Q: What does RPBE//rev-vdW-DF2 give for the reaction RuOF4* → RuF4* + O* on Ru(0001) precovered with 9.8 O per nm² (1.02 nm² cell) (remark: the layer rearranges into a higher form than its reference, and a lower one may exist)?
A: The activation barrier from the adsorbed reactant is 0.59 eV.

Task: estimate the rev-vdW-DF2 result for the reaction CH3CH2I* → C2H5* + I* on Rh(111) precovered with 1.9 (Cp) per nm² (1.57 nm² cell) (remark: this method missed its lab check on clean surfaces' barriers).
Answer: activation barrier from the adsorbed reactant 0.37 eV and reverse activation barrier from the separately adsorbed products 1.69 eV

Q: What does rev-vdW-DF2 give for H2O2(a) → OOH(a) + H(a) on the Ir(111) surface with a preadsorbed chlorine density of 7.8 atoms/nm² (cell cross-section 1.03 nm^2) (remark: this method missed its lab check on clean surfaces' barriers; the layer rearranges into a higher form than its reference, and a lower one may exist; the search may have missed a lower arrangement of the layer; a reactant or product has no intact minimum)?
A: The activation barrier from the adsorbed reactant is 0.98 eV, the energy of the transition state relative to the gas-phase reactant is 0.38 eV and the energy of the transition state less that on the clean surface, both relative to the gas is 0.48 eV.

Task: estimate the optB88-vdW//rev-vdW-DF2 result for the reaction CHCHCHC* → CCHCHC* + H* on Al/Ru-terminated RuAl(110) (remark: the same calculation in rev-vdW-DF2 missed its lab check).
Answer: activation barrier from the adsorbed reactant 0.25 eV